DFT results

LaRh3In3 (I4/mmm) / r2SCAN / formation enthalpy -0.62 eV atom⁻¹
CaLa3C (Pm-3m, cubic) / r2SCAN / formation enthalpy 0.02 eV atom⁻¹
BiCuMo2O8 (I-4, tetragonal) / r²SCAN+rVV10 / formation enthalpy -1.77 eV atom⁻¹
CsNaCdTe2 (I-4m2) / HSEsol / formation enthalpy -0.94 eV atom⁻¹
AcCuSe2 (P21/c, monoclinic) / r2SCAN / formation enthalpy -1.54 eV atom⁻¹
Ga2Cr3O8 (R-3m, rhombohedral) / r²SCAN+U / formation enthalpy -2.16 eV atom⁻¹
ZrBr (C2/m) / PBE / formation enthalpy -0.85 eV atom⁻¹
BaPbI2Cl2 (P-4m2, tetragonal) / HSE06+D3 / formation enthalpy -1.67 eV atom⁻¹